Crystal & Case & Theory & Remark & Result \\
\hline
isolated AlN(0001) slab of 2 cation planes built from the P6_3mc wurtzite phase & 2×2 cell, with 1 × (N³⁻ added on the positive face and N³⁻ taken off on the negative face) per 33 Å² cell, faces named by its polarization as cut & r²SCAN+rVV10 & not checked against measurements; the film left that phase as it relaxed, and what it became depends on the search; the phase may yet survive in DFT & average bond length of 3-fold coordinated N at the positive polar surface 1.90 angstrom; mean Bader charge of 3-coordinate nitrogen at the positively polarised face -2.12 e; average bond length of 4-fold coordinated N at the positive polar surface 1.91 angstrom; mean Bader charge of 4-coordinate nitrogen at the positively polarised face -2.39 e \\
free-standing (110) film of 5 cation layers cut from zinc blende (F-43m) GaN & indexed on a 4.5 × 4.5 × 4.5 Å cell, bare & r²SCAN+rVV10 & not checked against measurements & mean surface M–(μ_3-N) bond distance 1.88 angstrom; mean QTAIM charge of surface N with 3 nearest-neighbour cations -1.52 e \\